With r2SCAN meta-GGA, we obtain for tetragonal calcium chloride a calculated max. energy gap near E$_{F}$ of 5.919 eV and a calculated highest occupied to lowest unoccupied eigenvalue gap of 5.919 eV. Experiment gives CaCl2 (Pnnm) a band gap of 10.5 eV (single crystal, XPS and quantum yield).
Calculations on Bi substituting for Ta in double perovskite Sr2AlTaO6 in Fm-3m (1 in 4) with r2SCAN meta-GGA yield a calculated max. energy gap near E$_{F}$ of 2.795 eV and a calculated highest occupied to lowest unoccupied eigenvalue gap of 2.795 eV.
Calculations on a neutral missing mercury atom in tetragonal CsNaHgTe$_{2}$ in No. 119 (45-atom supercell) with HSE06 hybrid DFT yield a calculated max. energy gap near E$_{F}$ of 1.129 eV.
Calculations on cubic CsB$_{3}$H$_{3}$ in No. 225 with HSE06 hybrid DFT yield a calculated max. energy gap near E$_{F}$ of 5.211 eV and a calculated highest occupied to lowest unoccupied eigenvalue gap of 5.211 eV.